Computed values

SnPb3Se2S2 (space group C2/m, No. 12) by r2SCAN+rVV10 (remark: doubtful: the gap is so narrow that the bands may be inverted) -> hole mass (harmonic mean over directions) 0.092 m_e
LiCsTeBr4Cl2 (space group C2, No. 5) by LAK (remark: doubtful) -> hole mass (harmonic mean over directions) 4.804 m_e
PNSe (space group P32, No. 145) by DFT (LDA) -> hole mass (harmonic mean over directions) 0.773 m_e, shear modulus (Hill average) 31.83 GPa, Young's modulus (Hill average) 78.20 GPa, elastic constant C11 79.49 GPa, elastic constant C12 26.17 GPa
SrYAuS3 (space group Cmcm) by vdW-DF-cx -> hole mass (harmonic mean over directions) 0.520 m_e